According to r²SCAN+rVV10 with HSE06 band edges, Ti on Ge's site in Ge4SeS3 [P-1] (an ordered alloy, on the 2i site with 3 S neighbours at a mean 2.44 Å) (remark: a charge may not be stable; a further charge may be stable; this method missed its lab check) has a most positive stable charge of 2 e and a lowest stable charge state q of -2 e. According to DD-RSH-CAM, Sr substituting for Hf (SrHf) in monoclinic hafnium oxide (remark: a further charge may be stable) has a most positive stable charge of 1 e.